Calculated properties

According to r2SCAN, SrRuIrSn2 (P4/nmm) has an unscreened intraband plasma energy of 3.79 eV, a minimum principal-axis bare plasma energy ħω_p,min of 2.42 eV, an energy of the lowest plasmon mode of 12.66 eV, a −ε<sub>1</sub>/ε<sub>2</sub> at 633 nm of 0.37, a solar absorptivity of the opaque material of 41 % and a fraction of daylight transmitted by a 10-nm-thick film of 30 %.
According to r2SCAN, SrMg<sub>5</sub>Ga<sub>2</sub> (Immm) has an unscreened intraband plasma energy of 4.55 eV, a minimum principal-axis bare plasma energy ħω_p,min of 4.44 eV, an energy of the lowest plasmon mode of 11.37 eV, a −ε<sub>1</sub>/ε<sub>2</sub> at 633 nm of 0.31, a solar absorptivity of the opaque material of 36 % and a fraction of daylight transmitted by a 10-nm-thick film of 18 %.
According to r2SCAN, Y<sub>3</sub>Pt<sub>2</sub> (P-3m1) has an unscreened intraband plasma energy of 3.87 eV, a minimum principal-axis bare plasma energy ħω_p,min of 3.79 eV, an energy of the lowest plasmon mode of 12.03 eV, a −ε<sub>1</sub>/ε<sub>2</sub> at 633 nm of 0.29, a solar absorptivity of the opaque material of 47 % and a fraction of daylight transmitted by a 10-nm-thick film of 40 %.
At the r2SCAN level, Pt<sub>4</sub>GeSi<sub>3</sub> (Pm) shows an unscreened intraband plasma energy of 4.66 eV, a minimum principal-axis bare plasma energy ħω_p,min of 4.37 eV, an energy of the lowest plasmon mode of 20.04 eV, a solar absorptivity of the opaque material of 50 %, a fraction of daylight transmitted by a 10-nm-thick film of 28 % and a hyperbolic bandwidth of 0.00 eV.